First-principles data

In_Si at the Al(001)/Si(001) interface, 0.42×10¹⁴ atoms/cm²; r²SCAN (remark: another sort of site lies lower; the contact is strongly strained; an idealized interface; this method failed its lab check); interface segregation energy E_seg with respect to bulk Si: -1.23 eV
In in place of Si at the interface of Ti5Si3(0001) on Si(111), 1.95×10¹⁴ per cm²; HSE (remark: another sort of site lies lower; the contact is strongly strained; an idealized interface; the same calculation in r2SCAN failed its lab check); interface segregation energy E_seg with respect to bulk Si: -1.77 eV; energy of segregation to the interface from within Ti5Si3: -1.93 eV; transfer energy from bulk Si to bulk Ti5Si3: 0.16 eV
C_As at the Pt(001)/GaAs(001) interface, 1.56×10¹⁴ atoms/cm²; r²SCAN (remark: an idealized interface; this method failed its lab check on Si and Ge); energy of segregation to the interface from within GaAs: -0.71 eV; dopant-induced shift of the electron Schottky barrier: 0.15 eV
germanium replacing silicon at the interface between NiSi(001) and Si(001), 1.12×10¹⁴ atoms/cm²; r²SCAN (remark: the contact is strongly strained; an idealized interface; this method failed its lab check); interface segregation energy E_seg with respect to bulk Si: -0.06 eV; energy of segregation to the interface from within NiSi: -0.49 eV; transfer energy from bulk Si to bulk NiSi: 0.43 eV